[HSE06+BSE] tetragonal LuScAs2O8 (I-4m2), shear strain of +1.5% between the [001] and [100] directions (remark: doubtful): binding energy of the lowest direct exciton = 0.666 eV, refractive index at 589 nm with excitons = 1.974
[BEEF-vdW] TaTiVN3 (P-6): density of states within about 0.2 eV of the Fermi level = 0.268 states/eV per atom
[HSE] tetragonal Cs2K2OIBr (I4mm): volume = 39.2 Å³ per atom
[MACE-MPA-0 (machine-learned potential)] ZnIn2Te2Se2 (C2): volume = 32.0 Å³ per atom
[r²SCAN] ScZn2 (P6/mmm): lowest optical phonon at the zone centre (negative if imaginary) = 119.3 cm⁻¹
[PBEsol on HSE06 bands + spin-orbit coupling] trigonal GaSi2HS (P3m1): electron mobility at 300 K (along c) = 348.9 cm²/(V s), hole mobility at 300 K (mean over directions) = 74.86 cm²/(V s), hole mobility at 300 K (in the basal plane) = 112.2 cm²/(V s), hole mobility at 300 K (along c) = 0.077 cm²/(V s)
[GGA-PBEsol] SrCaNI (P-6m2): lowest optical phonon at the zone centre (negative if imaginary) = 49.21 cm⁻¹, mean electronic relative permittivity = 5.821, mean lattice thermal conductivity at 300 K = 2.781 W/(m K), lattice thermal conductivity across the c axis at 300 K = 3.200 W/(m K), lattice thermal conductivity along the c axis at 300 K = 1.945 W/(m K), mean lattice thermal conductivity at 300 K with a single isotope of each element = 2.785 W/(m K)
[HSE] rhombohedral Y2OH4 (R-3m): elastic Debye temperature = 568.4 K